MACE-MPA-0 (machine-learned potential) run on Pb2SnS2Se in I4mm, tetragonal, +0.5% strain applied along the [100] axis finished: volume = 27.6 Å³ per atom
GFN1-xTB (tight binding) run on Pd in Im-3m finished: energy relative to the I4/mmm structure = 2.23 meV/atom
PBEsol run on hexagonal InGaO3 in P63/mmc, at 6 GPa finished: static dielectric constant = 11.8
r2SCAN+rVV10 run on SnPtS4 in C2/m, monoclinic finished: formation energy = -0.57 eV per atom
PBE run on Nb2FePt3 in R-3m (remark: not the ground state; doubtful: it includes the strain energy of another functional's geometry) finished: formation energy = -0.27 eV per atom
r2SCAN run on LaScNb2O8 in C2, monoclinic finished: mean electron effective mass = 1.44 electron masses
PBE run on Ni12CdAl3 in P4/mmm, tetragonal finished: volume = 11.8 Å³ per atom
r2SCAN run on ε-gallium(II) telluride (remark: doubtful: it includes the strain energy of another functional's geometry) finished: formation energy = -0.44 eV per atom [measured: GaTe (C2/m): formation enthalpy = -78 kJ/mol (298 K, calorimetry)]